transition-state theory on optB88-vdW//r2SCAN+rVV10 predicts that the reaction Ru(chd)(CO)3 → C9H7O3Ru* + H* (by C-H scission, on the surface's metal atoms; Ru(chd)(CO)3 = tricarbonyl(1,3-cyclohexadiene)ruthenium) on distorted bare cubic TaN(100) surface (A = 1.54 nm², P = 10 Pa) (remark: r2SCAN+rVV10 missed its lab check on sticking probabilities; a structure isn't fully relaxed; assumes that the H is carried off; its electronic state is in doubt; other bonds change too; the ideal slab's distortion is peculiar to this cell) has a log10 of the net rate per site in s⁻¹, ignoring competing reactions (150 °C) of 0.5, a log10 of the net rate per site in s⁻¹, ignoring competing reactions (250 °C) of 2.9, a log10 of the net rate per site in s⁻¹, ignoring competing reactions (350 °C) of 4.0 and a log10 of the net rate per site in s⁻¹, ignoring competing reactions (450 °C) of 4.1.
transition-state theory on optB88-vdW//r2SCAN+rVV10 predicts that the reaction O-[C4H12NSi]* + Hf(OiPr)4 → O-Hf(OiPr)3* + [C4H12NSi]OiPr (Hf(OiPr)4 = tetraisopropoxohafnium) at a full inhibitor layer of bis(dimethylamino)dimethylsilane (bound by SiMe2(NMe2)2 + H* → SiC4H12N* + C2H7N; 1.7 per nm²) on amorphous HfO2 with 6.7×10¹⁴ OH/cm² (A = 1.19 nm², P = 10 Pa) (remark: not checked against measurements; crowded by its periodic images; one patch of a glass that a learned potential made; with estimated vibrations) has a log10 of the net rate per site in s⁻¹, ignoring competing reactions (150 °C) of -13.1, a log10 of the net rate per site in s⁻¹, ignoring competing reactions (250 °C) of -11.4 and a log10 of the net rate per site in s⁻¹, ignoring competing reactions (350 °C) of -10.3.
transition-state theory on optB88-vdW//r2SCAN+rVV10 predicts that the reaction MoCl5 → MoCl5* (in which the surface's Si-Ge bond parts) on dimerized (100) face of Si0.5Ge0.5 (2×1 reconstruction, every dimer atom singly H-terminated) (A = 1.22 nm², P = 10 Pa) (remark: r2SCAN+rVV10 missed its lab check on sticking probabilities; a structure isn't fully relaxed; one random arrangement of the alloy; other bonds change too; the product can fall back, so it assumes a further step that takes 1 s; with estimated vibrations) has a log10 of the net rate per site in s⁻¹, ignoring competing reactions (150 °C) of -8.5, a log10 of the net rate per site in s⁻¹, ignoring competing reactions (250 °C) of -9.4, a log10 of the net rate per site in s⁻¹, ignoring competing reactions (350 °C) of -10.0 and a log10 of the net rate per site in s⁻¹, ignoring competing reactions (450 °C) of -10.5.
transition-state theory on ωB97M-V//r2SCAN+rVV10 gives the reaction Mo(CO)2(NO)* + H2 → MoH(CO)2(NO)* + H* (with that H on an atom that held the fragment) on β-Si3N4(0001) with 6.0 OH and 6.0 NH per nm², carrying the product of O-H* + Mo(MeCp)(CO)2(NO) → O-Mo(CO)2(NO)* + MeCpH (A = 1.50 nm², P = 10 Pa) (remark: not checked against measurements; the precursor's own reaction is doubtful; the product can fall back, so it assumes a further step that takes 1 s; the slab has a lower form; with estimated vibrations) a log10 of the net rate per site in s⁻¹, ignoring competing reactions (150 °C) of -17.4, a log10 of the net rate per site in s⁻¹, ignoring competing reactions (250 °C) of -16.0, a log10 of the net rate per site in s⁻¹, ignoring competing reactions (350 °C) of -15.1 and a log10 of the net rate per site in s⁻¹, ignoring competing reactions (450 °C) of -14.4.
transition-state theory on rev-vdW-DF2//r2SCAN+rVV10 predicts that the reaction [C4H10O3P]* + Ru(tmm)(CO)3 → [C4H10O3P]Ru(tmm)(CO)2* + CO (Ru(tmm)(CO)3 = tricarbonyl(trimethylenemethane)ruthenium) at a full inhibitor layer of butylphosphonic acid (bound by BuPO3H2 → PC4H10O3* + H*; 2.8 per nm²) on wz-CoO(0001) with 5.7 bridging OH nm⁻², as a model of the native oxide on cobalt (A = 1.40 nm², P = 10 Pa) (remark: not checked against measurements; an unconfirmed saddle; this method nearly closes the oxide's gap; with estimated vibrations) has a log10 of the net rate per site in s⁻¹, ignoring competing reactions (150 °C) of -17.0, a log10 of the net rate per site in s⁻¹, ignoring competing reactions (250 °C) of -13.9 and a log10 of the net rate per site in s⁻¹, ignoring competing reactions (350 °C) of -11.7.
transition-state theory on r2SCAN+rVV10 predicts that the reaction HfCl4 → HfCl3* + Cl* at a full inhibitor layer of butanethiol (bound by BuSH → C4H9S* + ½ H2; 5.7 per nm²) on O-precovered Ru(0001) (θ = 0.25 ML, hcp hollows, 2×2 structure) (A = 1.76 nm², P = 10 Pa) (remark: not checked against measurements; the inhibitors move aside, over an unknown barrier; the product can fall back, so it assumes a further step that takes 1 s; the top may be a constrained point on the way into the layer; with estimated vibrations) has a log10 of the net rate per site in s⁻¹, ignoring competing reactions (150 °C) of -26.2, a log10 of the net rate per site in s⁻¹, ignoring competing reactions (250 °C) of -23.7 and a log10 of the net rate per site in s⁻¹, ignoring competing reactions (350 °C) of -22.0.
transition-state theory on optB88-vdW//r2SCAN+rVV10 gives the reaction O-[C3H9Si]* + Y(MeCp)3 → O-Y(MeCp)2* + [C3H9Si]MeCp (Y(MeCp)3 = tris(methylcyclopentadienyl)yttrium) at a full inhibitor layer of (dimethylamino)trimethylsilane (bound by SiMe3(NMe2) + H* → SiC3H9* + C2H7N; 2.8 per nm²) on amorphous SiO2 with 4.1×10¹⁴ OH/cm² (A = 1.45 nm², P = 10 Pa) (remark: not checked against measurements; a higher saddle may lie on the way; a spectator ligand has slipped on or left its metal; one patch of a glass that a learned potential made; the slab has a lower form; with estimated vibrations) a log10 of the net rate per site in s⁻¹, ignoring competing reactions (150 °C) of -33.4, a log10 of the net rate per site in s⁻¹, ignoring competing reactions (250 °C) of -27.6 and a log10 of the net rate per site in s⁻¹, ignoring competing reactions (350 °C) of -23.6.
transition-state theory on r2SCAN+rVV10 predicts that the reaction HfCp(NMe2)3 → Hf(C5H5)(NMe2)2* + NMe2* (HfCp(NMe2)3 = (cyclopentadienyl)tris(dimethylamido)hafnium) at a full inhibitor layer of isopropanol (bound by iPrOH → C3H7O* + ½ H2; 3.4 per nm²) on bare Cu(111) (1.48 nm² cell, gas at 10 Pa) (remark: not checked against measurements; the inhibitors move aside, over an unknown barrier; the product can fall back, so it assumes a further step that takes 1 s; with estimated vibrations) has a log10 of the net rate per site in s⁻¹, ignoring competing reactions (150 °C) of -33.5, a log10 of the net rate per site in s⁻¹, ignoring competing reactions (250 °C) of -30.4 and a log10 of the net rate per site in s⁻¹, ignoring competing reactions (350 °C) of -28.3.
transition-state theory on r2SCAN+rVV10 predicts that the reaction MoCl5 → MoCl4* + Cl* at a full inhibitor layer of ethanol (bound by EtOH + OH* → C2H5O* + H2O; 3.4 per nm²) on amorphous WO3 surface bearing 4.1 OH groups per square nanometer, a model of the native oxide on W metal (A = 1.46 nm², P = 10 Pa) (remark: not checked against measurements; one patch of a glass that a learned potential made; the product can fall back, so it assumes a further step that takes 1 s; with estimated vibrations) has a log10 of the net rate per site in s⁻¹, ignoring competing reactions (250 °C) of -2.9, a log10 of the net rate per site in s⁻¹, ignoring competing reactions (400 °C) of -5.3 and a log10 of the net rate per site in s⁻¹, ignoring competing reactions (550 °C) of -6.7.
transition-state theory on HSE06-D3(BJ)//r2SCAN+rVV10 predicts that the reaction RuCp2 → Ru(C5H5)* + C5H5* (RuCp2 = bis(cyclopentadienyl)ruthenium) on amorphous InGaZnO4 with 6.9 OH per nm² (1.16 nm² cell, gas at 10 Pa) (remark: r2SCAN+rVV10 missed its lab check on sticking probabilities; one patch of a glass that a learned potential made; other bonds change too; the product can fall back, so it assumes a further step that takes 1 s; the saddle may be that of another motion; the slab has a lower form; with estimated vibrations) has a log10 of the net rate per site in s⁻¹, ignoring competing reactions (150 °C) of -27.0, a log10 of the net rate per site in s⁻¹, ignoring competing reactions (250 °C) of -24.4, a log10 of the net rate per site in s⁻¹, ignoring competing reactions (350 °C) of -22.7 and a log10 of the net rate per site in s⁻¹, ignoring competing reactions (450 °C) of -21.4.
transition-state theory on r2SCAN+rVV10 predicts that the reaction C5H7O2* + H2 → Hacac + H* at a full inhibitor layer of acetylacetone (enol) (bound by Hacac + OH* → C5H7O2* + H2O; 2.5 per nm²) on non-crystalline RuO2 skin on Ru(0001) carrying 3.8 OH groups per nm² (native oxide of ruthenium, modelled) (A = 1.57 nm², P = 10 Pa) (remark: this method missed its lab check on layers' densities and losses; may be too slow, as its settled product isn't used; one patch of a glass that a learned potential made; the loss may only thin the layer) has a log10 of the net rate per site in s⁻¹, ignoring competing reactions (150 °C) of -15.9, a log10 of the net rate per site in s⁻¹, ignoring competing reactions (250 °C) of -11.2, a log10 of the net rate per site in s⁻¹, ignoring competing reactions (350 °C) of -8.0 and a log10 of the net rate per site in s⁻¹, ignoring competing reactions (450 °C) of -5.8.
transition-state theory on optB88-vdW//r2SCAN+rVV10 predicts that the reaction [C4H9S]* + GaMe3 → Me* + [C4H9S]GaMe2 (GaMe3 = trimethylgallium) at a full inhibitor layer of butanethiol (bound by BuSH → C4H9S* + ½ H2; 5.6 per nm²) on TiN (100), bare (A = 1.78 nm², P = 10 Pa) (remark: not checked against measurements; from a constrained structure, not a true saddle; in the adsorbed product the ligand only bridges to the surface; its electronic state is in doubt; the products lie above the transition state; the reference layer relaxed to a lower form; the separated products may be too high; the top may be a constrained point on the way into the layer; with estimated vibrations) has a log10 of the net rate per site in s⁻¹, ignoring competing reactions (150 °C) of -23.3, a log10 of the net rate per site in s⁻¹, ignoring competing reactions (250 °C) of -17.7 and a log10 of the net rate per site in s⁻¹, ignoring competing reactions (350 °C) of -14.4.